Simulation summary

crystal	symmetry	functional	remark	enthalpy of formation [eV atom⁻¹]	observed
Al3Rh3Co2	P4/mmm, #123	SOGGA	doubtful: it includes the strain energy of another functional's geometry	-0.58	-
ZnMn3SeTe3	P3m1, #156	r²SCAN	-	-0.63	-
Pt3TcO6	Cmmm, #65	HSE	-	-0.52	-
NiSrS3	P63/mmc, #194	AM05	-	-0.98	-
SnGa2Ir2	P-3m1, #164	HSE	-	-0.37	-
GaCuU	P63/mmc, #194	SevenNet-0 (machine-learned potential)	-	-0.15	-
ZnSnMg2Se4	C2/m, #12	TPSS	doubtful: it includes the strain energy of another functional's geometry	-0.87	-
CaSrCsO6I	R3, #146	DFT-LDA	doubtful: it includes the strain energy of another functional's geometry	-2.07	-
CoSr2SbO6	I4/m, #87	GGA-PBEsol	not the ground state	-1.99	-
Ga2CuAsSe2	I-4m2, #119	MS2	-	-0.39	-
dizinc pyrophosphate	P21/c, #14	MS1	doubtful: it includes the strain energy of another functional's geometry	-2.04	Zn2P2O7 (C2/c): formation enthalpy -600 kcal/mol (single crystal, 298.15 K)
Ti5Zr	Amm2	vdW-DF-C09	doubtful: it includes the strain energy of another functional's geometry	0.04	-
InLaBi2O6	R3, #146	r²SCAN	-	-2.01	-
ZrHgCuAgS4	I-4, #82	WC	doubtful: it includes the strain energy of another functional's geometry	-0.65	-
MnNi5Al	P4/mmm	r²SCAN	not the ground state; doubtful	-0.06	-
IrPd2Ge4	P-1	PET-MAD-S 1.6 (machine-learned potential)	-	-0.29	-